Computed values

Task: estimate the Boltzmann equation in PET-MAD, on a structure that the potential relaxed and DFT didn't result for Pt₃TiO₈ (#2) (temperature: 300, grain: 50).
Answer: κl,avg (grain size 50 nm, 300 K, MLIP-BTE) 7.37 W m⁻¹ K⁻¹

Task: estimate the Boltzmann equation in PET-MAD, on a structure that the potential relaxed and DFT didn't result for TlAg₂InO₄ (#164) (temperature: 300, grain: 50).
Answer: κl,avg (grain size 50 nm, 300 K, MLIP-BTE) 4.20 W m⁻¹ K⁻¹